[r2SCAN+rVV10] orthorhombic W4MgCaO10 (Amm2, No. 38) (remark: doubtful: it includes the strain energy of another functional's geometry): ΔE_f = -2.11 eV/atom
[DFT-PBEsol] rhombohedral Au3Pt5 (R-3m, No. 166): ΔE_f = 0.04 eV/atom
[DFT-PBEsol] tetragonal PbPt2SrGe (P4/nmm, No. 129): ΔE_f = -0.66 eV/atom
[DFT-PBEsol] cubic VAg3Te4 (P-43m, No. 215): ΔE_f = -0.10 eV/atom